| Compound | Method | Remark | Work of separation [J m-2] |
|---|---|---|---|
| Cmcm FeAl6(001) on P63mc CdSe(10-10) | r2SCAN+rVV10 | this method failed a lab check: work of separation | 0.98 |